| crystal | system | theory | remark | result |
|---|---|---|---|---|
| hydroxylated monoclinic HfO2(-111), with 2.3 terminal OH, 2.3 bridging OH and 2.3 H2O per nm² | C atom (in C5HF6O2; bonded to H and 2 C) of reacted hexafluoroacetylacetone (enol) (split into C5HF6O2 (on Hf) and H (on O)), coverage 0.76 per nm² | r2SCAN ΔSCF on r2SCAN+rVV10 geometries | its lab check passed, but had no case like this; other products may be lower | C 1s BE (vs. E_vac of the adsorbate-free surface, one-point calibration to experiment) 289.77 eV |
| bare m-ZrO2(-111) surface | C atom (bonded to 3 F and C) of intact adsorbed CF3COOH, coverage 0.75 per nm² | PBEsol ΔSCF on r2SCAN+rVV10 geometries | its lab check passed, but had no case like this; at best metastable, as a reacted form is lower; a bond of the surface opens | C 1s BE (vs. E_vac of the adsorbate-free surface, one-point calibration to experiment) 296.74 eV |
| α-cristobalite SiO2(101) with 4.9 single silanols per nm² | C atom (in C5H15N2O3Sn; bonded to 3 H and O) of the adsorbed product of the step O-SnMe(NMe2)2* + O3 → O-Sn(NMe2)2(OOOMe)* (earlier: SnMe(NMe2)3 binds at O-H and loses NMe2 as HNMe2), coverage 0.61 per nm² | HSE06 ΔSCF on r2SCAN+rVV10 geometries | its lab check passed, but had no case like this; the product may have lower forms | C 1s BE (vs. E_vac of the adsorbate-free surface, one-point calibration to experiment) 292.02 eV |
| adsorbate-free wurtzite-type ZnO(10-10) | C atom (in C6H18N3Zr; bonded to 3 H and N; one of 6 alike) of the adsorbed product of the step Zr(NMe2)4 → Zr(NMe2)3* + NMe2*, coverage 0.75 per nm² | HSE06 ΔSCF on r2SCAN+rVV10 geometries | its lab check passed, but had no case like this; the product may have lower forms | C 1s BE (vs. E_vac of the adsorbate-free surface, one-point calibration to experiment) 291.29 eV |
| clean (10-10)-oriented AlN surface | C atom (bonded to 2 F and C, and to N of the surface) of intact adsorbed hexafluorobutadiene, coverage 1.08 per nm² | HSE06 ΔSCF on r2SCAN+rVV10 geometries | its lab check passed, but had no case like this; at best metastable, as a reacted form is lower | C 1s BE (vs. E_vac of the adsorbate-free surface, one-point calibration to experiment) 295.10 eV |
| clean rutile TiO2(110) surface | C atom (in CH3O; bonded to 3 H and O) of the adsorbed product of the step MeOH → OMe* + H* (MeOH dissociates at a bond to H), coverage 0.87 per nm² | r2SCAN ΔSCF on r2SCAN+rVV10 geometries | the product may have lower forms | C 1s BE (vs. E_vac of the adsorbate-free surface, one-point calibration to experiment) 291.93 eV |
| Ru(0001)-(1×1)-H with H in all fcc hollows | C atom (in a molecule with no bond to the surface; bonded to 3 H and In; one of 3 alike) of intact adsorbed InMe3, coverage 0.99 per nm² | RPBE ΔSCF on r2SCAN+rVV10 geometries | its lab check passed, but had no case like this | C 1s BE (vs. EF, one-point calibration to experiment) 282.74 eV |
| bare Si0.5Ge0.5(100), with buckled dimers (p(2×2)) | C atom (bonded to 3 H and Al; one of 2 alike) of intact adsorbed AlMe2Cl, coverage 0.82 per nm² | r2SCAN ΔSCF on r2SCAN+rVV10 geometries | its lab check passed, but had no case like this; one random arrangement of the alloy; at best metastable, as a reacted form is lower | C 1s BE (vs. E_vac of the adsorbate-free surface, one-point calibration to experiment) 288.31 eV |
| bare bixbyite In2O3(111) | C atom (bonded to 3 H and Si; C-Si 1.88 Å) of intact adsorbed SiMe2(NMe2)2, coverage 0.56 per nm² | PBEsol ΔSCF on r2SCAN+rVV10 geometries | its lab check passed, but had no case like this | C 1s BE (vs. E_vac of the adsorbate-free surface, one-point calibration to experiment) 290.19 eV |
| Si(100)-(2×1):Cl with Cl–Si–Si–Cl dimers | C atom (in CH2O; bonded to 2 H and O, and to Si of the surface) of reacted HCHO (inserted into a surface Si-Si bond), coverage 0.85 per nm² | PBEsol ΔSCF on r2SCAN+rVV10 geometries | other products may be lower | C 1s BE (vs. E_vac of the adsorbate-free surface, one-point calibration to experiment) 290.87 eV |
| hydroxylated α-Al2O3(0001), with 15.3 bridging OH per nm² | C atom (in a molecule with no bond to the surface; bonded to 2 H and 2 C; one of 2 alike) of intact adsorbed BuPO3H2, coverage 0.73 per nm² | HSE06 ΔSCF on r2SCAN+rVV10 geometries | its lab check passed, but had no case like this | C 1s BE (vs. E_vac of the adsorbate-free surface, one-point calibration to experiment) 289.82 eV |
| pristine (010) facet of β-phase Ga2O3 | C atom (in C4H10AlO; bonded to 3 H and Al) of reacted AlMe2(OiPr) (split into C4H10AlO (on Ga and O) and CH3 (on Ga)), coverage 0.73 per nm² | PBEsol ΔSCF on r2SCAN+rVV10 geometries | its lab check passed, but had no case like this; the surface is metastable, as it has a lower form; other products may be lower | C 1s BE (vs. E_vac of the adsorbate-free surface, one-point calibration to experiment) 288.80 eV |
| pristine (10-10) facet of β-phase Si3N4 | C atom (in C2H5Zn; bonded to 2 H, C and Zn) of reacted ZnEt2 (split into C2H5Zn (on N) and C2H5 (on Si)), coverage 0.76 per nm² | PBEsol ΔSCF on r2SCAN+rVV10 geometries | its lab check passed, but had no case like this; other products may be lower | C 1s BE (vs. E_vac of the adsorbate-free surface, one-point calibration to experiment) 289.16 eV |
| bare Co(0001) | C atom (in C3H9Si; bonded to 3 H and Si; one of 3 alike) of the adsorbed product of the step SiHMe3 → SiMe3* + H*, coverage 1.19 per nm² | r2SCAN ΔSCF on r2SCAN+rVV10 geometries | its lab check passed, but had no case like this; the product may have lower forms | C 1s BE (vs. EF, one-point calibration to experiment) 283.41 eV |
| bare (001) surface of C54-TiSi2 | C atom (bonded to O and Co, and to 2 Si and Ti of the surface; one of 4 alike) of intact adsorbed dicobalt hexacarbonyl tert-butylacetylene, coverage 0.64 per nm² | PBEsol ΔSCF on r2SCAN+rVV10 geometries | its lab check passed, but had no case like this; the thin slab distorts; the surface is metastable, as it has a lower form; partly dissociated, with a bond stretched by over 18% | C 1s BE (vs. EF, one-point calibration to experiment) 284.76 eV |
| Ge(100)-(2×1), with one OH and one H on each dimer, and every OH on the same side of the row | C atom (in C5H2F6O2; bonded to O and 2 C, and to O of the surface) of reacted hexafluoroacetylacetone (enol) (turned into C5H3F6O3 (with OH from the slab, on Ge)), coverage 0.78 per nm² | r2SCAN ΔSCF on r2SCAN+rVV10 geometries | its lab check passed, but had no case like this; other products may be lower | C 1s BE (vs. E_vac of the adsorbate-free surface, one-point calibration to experiment) 293.12 eV |
| clean Cu(111) | C atom (bonded to N and 3 C; one of 2 alike) of intact adsorbed Mo(NtBu)2(NMe2)2, coverage 0.67 per nm² | r2SCAN ΔSCF on r2SCAN+rVV10 geometries | its lab check passed, but had no case like this | C 1s BE (vs. EF, one-point calibration to experiment) 286.24 eV |
| bare Pt(111) | C atom (in C2H5; bonded to 3 H and C; one of 2 alike) of the adsorbed product of the step ZnEt* → Zn* + Et* (earlier: ZnEt2 dissociates at its bond to Et), coverage 0.94 per nm² | RPBE ΔSCF on r2SCAN+rVV10 geometries | its lab check passed, but had no case like this; the program warned about the relaxation's electronic state; the product may have lower forms | C 1s BE (vs. EF, one-point calibration to experiment) 283.74 eV |
| clean Al(111) | C atom (bonded to 3 H and C; one of 4 alike) of intact adsorbed Si(OEt)4, coverage 0.91 per nm² | RPBE ΔSCF on r2SCAN+rVV10 geometries | its lab check passed, but had no case like this; the hole is probably overscreened in this small cell; a charge-transfer final state, so the main line may lie higher | C 1s BE (vs. EF, one-point calibration to experiment) 286.31 eV |
| clean Rh(111) | C atom (bonded to 2 H, N and C) of intact adsorbed HNEtMe, coverage 1.01 per nm² | RPBE ΔSCF on r2SCAN+rVV10 geometries | its lab check passed, but had no case like this | C 1s BE (vs. EF, one-point calibration to experiment) 285.68 eV |
| clean Ti(0001) | C atom (in C3H7Si; bonded to 2 H and Si, and to 3 Ti of the surface; one of 2 alike) of reacted SiMe3Cl (split into C3H7Si (on Ti), 2 × H (on Ti) and Cl (on Ti)), coverage 0.84 per nm² | r2SCAN ΔSCF on r2SCAN+rVV10 geometries | its lab check passed, but had no case like this; other products may be lower | C 1s BE (vs. EF, one-point calibration to experiment) 283.54 eV |
| bare Ta(110) | C atom (in C2H4; bonded to H and C, and to 3 Ta of the surface) of reacted GaEt3 (split into C2H5Ga (on Ta), C2H5 (on Ta), C2H4 (on Ta) and H (on Ta)), coverage 0.81 per nm² | PBEsol ΔSCF on r2SCAN+rVV10 geometries | its lab check passed, but had no case like this; other products may be lower | C 1s BE (vs. EF, one-point calibration to experiment) 283.74 eV |
| amorphous InGaZnO4 with 6.9 OH per nm² | C atom (in C7H11NZr; bonded to H, 2 C and Zr; one of 5 alike) of the adsorbed product of the step O-H* + O-Zr(C5H5)(NMe2)2* → (O)2Zr(C5H5)(NMe2)* + HNMe2 (earlier: ZrCp(NMe2)3 binds at O-H and loses NMe2 as HNMe2), coverage 0.86 per nm² | r2SCAN ΔSCF on r2SCAN+rVV10 geometries | its lab check passed, but had no case like this; one small patch, and a learned potential made the glass; the surface is metastable, as it has a lower form; the product may have lower forms | C 1s BE (vs. E_vac of the adsorbate-free surface, one-point calibration to experiment) 289.93 eV |
| clean (100)-oriented TiN surface | C atom (in C4H10Ga; bonded to 2 H, C and Ga; one of 2 alike) of the adsorbed product of the step GaEt3 → GaEt2* + Et*, coverage 0.86 per nm² | r2SCAN ΔSCF on r2SCAN+rVV10 geometries | its lab check passed, but had no case like this; the product may have lower forms | C 1s BE (vs. EF, one-point calibration to experiment) 284.16 eV |
| hydroxylated MgO(111), with 13.1 bridging OH per nm² | C atom (bonded to 3 H and Ga; one of 3 alike) of intact adsorbed GaMe3, coverage 1.09 per nm² | PBEsol ΔSCF on r2SCAN+rVV10 geometries | its lab check passed, but had no case like this | C 1s BE (vs. E_vac of the adsorbate-free surface, one-point calibration to experiment) 286.93 eV |